{"formula": "(Sc, Sb) co-doped rutile TiO2 with 4 Sc and 4 Sb on Ti sites in 8 formula units", "case": "lowest arrangement found, stress-free, space group Cmmm, the ideal rutile cell's axes a ≤ b, single domain at 0 K and fixed strain", "xc": "LDA", "remark": "the same calculation in r2SCAN+rVV10 missed its lab check; undoped rutile TiO2 comes out much too soft", "mean static dielectric constant ε0": 14.3, "static relative permittivity along the a axis": 13.9, "static dielectric constant along b": 13.9, "static εr along c": 15.1}
{"formula": "Pca2₁ Hf0.5Zr0.5O2 with 9.38% Ti on the cation sites", "case": "unstressed, disorder represented by a single Zr15Hf14Ti3O64 quasirandom cell", "xc": "PBEsol", "mean static dielectric constant at fixed strain": 28.7, "εa at fixed strain (static, long axis)": 23.5, "static relative permittivity εr along the b axis at constant strain": 31.4, "polar-axis (c) static dielectric constant, strain-clamped": 31.2}
{"formula": "tetragonal P42/nmc phase of HfO2 with Sn on 3.12% of the cation sublattice and charge-uncompensated vacancies on 3.12% of the O sublattice", "case": "unstressed, disorder represented by a single Hf31SnO62 quasirandom cell", "xc": "PBEsol", "remark": "the same calculation in r2SCAN+rVV10 missed its lab check; the tetragonal cell is distorted, and is tetragonal only on average; the cell is held, and may deform if free; linear only in small fields; functionals disagree widely; the atoms moved further after the cell was relaxed, which leaves some stress", "mean static dielectric constant at fixed strain": 30.0, "smallest principal component of the clamped static dielectric tensor": 20.1, "intermediate principal static κ at fixed strain": 33.9, "largest principal static dielectric constant at fixed strain": 36.0}
{"formula": "anatase-phase TiO2 in which 1 Sc and 1 Ta replace Ti atoms in a cell of 8 formula units", "case": "stress-free P-42m cell, most stable atomic arrangement found, axes from the ideal anatase lattice (a ≤ b), evaluated for a single domain at 0 K with strain clamped", "xc": "LDA", "remark": "the same calculation in r2SCAN+rVV10 missed its lab check", "mean static dielectric constant ε0": 50.6, "static relative permittivity along the a axis": 65.2, "static dielectric constant along b": 65.2, "static εr along c": 21.5}